Task: estimate the LDA result for a 2D slab of Au₂MgSiS₄ [Pmn2₁] (1 layer).
Answer: CBM depth below vacuum 3.70 eV